Calculated properties

Within SCAN+rVV10, Ti substituting for Cr in YCr2O6 (P-31m) (1 in 6) is found to have an electronic density of states near the Fermi level (within about 0.4 eV) of 0.325 states/eV per atom, a spin polarization near E<sub>F</sub> of 100 %, a total spin moment per cell of 7 Bohr magnetons and a maximum local spin moment of 1.732 Bohr magnetons.
Within r²SCAN+SOC, Sc<sub>3</sub>GeN<sub>2</sub> (P6<sub>3</sub>/mmc) is found to have an electronic density of states near the Fermi level (within about 0.4 eV) of 0.218 states/eV per atom.
Ca2Cu4Ga3Si (P-4m2) was studied in r²SCAN, where its electronic density of states near the Fermi level (within about 0.4 eV) equals 0.378 states/eV per atom.
Within rVV10, Na substituting for Ta (site 3 of 3) in TaSe2 (P-6m2) (1 in 12) is found to have an electronic density of states near the Fermi level (within about 0.4 eV) of 0.594 states/eV per atom.
A neutral carbon vacancy (V<sub>C</sub>) (site 3 of 3) in Ta<sub>2</sub>NbC<sub>3</sub> (P-3m1) (48-atom supercell) was studied in GGA-PBEsol, where its electronic density of states near the Fermi level (within about 0.4 eV) equals 0.335 states/eV per atom.
TiTaSb (I4/mmm) was studied in TM, where its electronic density of states near the Fermi level (within about 0.4 eV) equals 0.631 states/eV per atom.
Hf<sub>3</sub>Zr<sub>2</sub>V<sub>3</sub>N<sub>8</sub> (R3m) was studied in GAM (remark: doubtful: the cell's symmetry or starting geometry may have kept it from a lower structure), where its electronic density of states near the Fermi level (within about 0.4 eV) equals 0.564 states/eV per atom.
Within GGA-PBEsol, a rhodium substitutional on cobalt (Rh<sub>Co</sub>) in TaRuCoPt (Pmmm) (1 of 8 replaced) is found to have an electronic density of states near the Fermi level (within about 0.4 eV) of 0.753 states/eV per atom.
FeIr<sub>3</sub> (Pm-3m) was studied in HSE, where its electronic density of states near the Fermi level (within about 0.4 eV) equals 0.605 states/eV per atom, its spin polarization near E<sub>F</sub> equals 17.81 % and its maximum local spin moment equals 3.532 Bohr magnetons.
Within r²SCAN, a neutral silicon antisite on the platinum site (Si<sub>Pt</sub>) in Ca<sub>2</sub>PtSi (R3m) (28-atom supercell) is found to have an electronic density of states near the Fermi level (within about 0.4 eV) of 0.592 states/eV per atom.
A palladium substitutional on iridium (Pd<sub>Ir</sub>) in Y<sub>5</sub>Ir<sub>2</sub> (P-1) (1 of 8 replaced) was studied in HSE, where its electronic density of states near the Fermi level (within about 0.4 eV) equals 0.800 states/eV per atom.
Within GGA-PBEsol, a neutral tantalum vacancy (V<sub>Ta</sub>) in NaBaTa<sub>2</sub>O<sub>6</sub> (Cmmm) (30-atom supercell) is found to have an electronic density of states near the Fermi level (within about 0.4 eV) of 0.607 states/eV per atom.
Within r²SCAN+SOC, a zinc substitutional on palladium (Zn<sub>Pd</sub>) in Pd<sub>2</sub>P (Fm-3m) (1 of 16 replaced) is found to have an electronic density of states near the Fermi level (within about 0.4 eV) of 0.559 states/eV per atom.
A neutral aluminum vacancy (V<sub>Al</sub>) (site 2 of 2) in Sc<sub>5</sub>Al<sub>3</sub> (P4/mmm) (32-atom supercell) was studied in r²SCAN+rVV10, where its electronic density of states near the Fermi level (within about 0.4 eV) equals 0.901 states/eV per atom.
A neutral bismuth antisite on the copper site (Bi<sub>Cu</sub>) in AgCuBiO<sub>4</sub> (Imma) (28-atom supercell) was studied in GGA-PBEsol, where its electronic density of states near the Fermi level (within about 0.4 eV) equals 0.350 states/eV per atom, its spin polarization near E<sub>F</sub> equals 9.27 %, its total spin moment per cell equals 1.657 Bohr magnetons and its maximum local spin moment equals 0.530 Bohr magnetons.
Hf2Ta3Nb3C8 (C2/m) was studied in r²SCAN, where its electronic density of states near the Fermi level (within about 0.4 eV) equals 0.309 states/eV per atom.
Within r²SCAN, Hf2TiN2 (C2/m) is found to have an electronic density of states near the Fermi level (within about 0.4 eV) of 0.413 states/eV per atom.
Within optB88-vdW, a zinc substitutional on magnesium (Zn<sub>Mg</sub>) (next to 4 Au, 4 Ir and 6 Mg) in Mg<sub>3</sub>IrAu<sub>2</sub> (P4/mmm) (1 of 12 replaced) is found to have an electronic density of states near the Fermi level (within about 0.4 eV) of 0.297 states/eV per atom.
Within GGA-PBEsol, W substituting for In in rock-salt InP (Fm-3m) (6.25% W) is found to have an electronic density of states near the Fermi level (within about 0.4 eV) of 0.402 states/eV per atom.
Nb2VWC3 (R3m) was studied in N12, where its electronic density of states near the Fermi level (within about 0.4 eV) equals 0.429 states/eV per atom.
Within HSE, a neutral W-on-Mo antisite in TaW5Mo2 (I4/mmm) (32-atom cell) is found to have an electronic density of states near the Fermi level (within about 0.4 eV) of 0.326 states/eV per atom.
Within r²SCAN+SOC, a neutral H interstitial in Nb3W5 (Im-3m) (32-atom cell) is found to have an electronic density of states near the Fermi level (within about 0.4 eV) of 0.455 states/eV per atom.
Within optB88-vdW, a hafnium substitutional on zirconium (Hf<sub>Zr</sub>) (13-fold site) in Zr<sub>6</sub>CoIn<sub>2</sub> (P-62m) (1 of 18 replaced) is found to have an electronic density of states near the Fermi level (within about 0.4 eV) of 1.159 states/eV per atom.
A neutral Cu-on-Ti antisite in Cu2Ti3CrS8 (R-3m) (28-atom cell) was studied in r²SCAN (remark: not the ground state), where its electronic density of states near the Fermi level (within about 0.4 eV) equals 0.306 states/eV per atom and its maximum local spin moment equals 2.782 Bohr magnetons.
S substituting for O (next to 2 Ta) in Ba3Ta2TiO9 (P-3m1) (1 in 27) was studied in HSE12s, where its electronic density of states near the Fermi level (within about 0.4 eV) equals 0.216 states/eV per atom.
Within GFN1-xTB (tight binding), a neutral lithium interstitial defect (Li<sub>i</sub>) in Si<sub>7</sub>C<sub>5</sub> (Pm) (24-atom supercell) is found to have an electronic density of states near the Fermi level (within about 0.4 eV) of 0.150 states/eV per atom.
YRhAuAg (Pmmm) was studied in r²SCAN (remark: doubtful), where its electronic density of states near the Fermi level (within about 0.4 eV) equals 0.207 states/eV per atom.
A neutral carbon self-interstitial (C<sub>i</sub>) in Hf<sub>6</sub>CN (P-31c) (32-atom supercell) was studied in vdW-DF3-opt2, where its electronic density of states near the Fermi level (within about 0.4 eV) equals 0.756 states/eV per atom.
Within HISS, Co<sub>5</sub>Ni<sub>7</sub>B<sub>4</sub> (P1) is found to have an electronic density of states near the Fermi level (within about 0.4 eV) of 0.159 states/eV per atom, a spin polarization near E<sub>F</sub> of 19.96 % and a maximum local spin moment of 2.278 Bohr magnetons.
A manganese substitutional on tantalum (Mn<sub>Ta</sub>) in TaIrSi (Pnma) (1 of 8 replaced) was studied in r²SCAN+rVV10, where its electronic density of states near the Fermi level (within about 0.4 eV) equals 0.358 states/eV per atom, its spin polarization near E<sub>F</sub> equals 8.46 %, its total spin moment per cell equals 3.23 Bohr magnetons and its maximum local spin moment equals 3.790 Bohr magnetons.
Within optPBE-vdW, a neutral In interstitial in Y3PtAuAgIn3 (P3) (27-atom cell) is found to have an electronic density of states near the Fermi level (within about 0.4 eV) of 0.384 states/eV per atom.
A neutral molybdenum vacancy (V<sub>Mo</sub>) in C15 HfMo<sub>2</sub> (24-atom supercell) was studied in GGA-PBEsol, where its electronic density of states near the Fermi level (within about 0.4 eV) equals 0.792 states/eV per atom.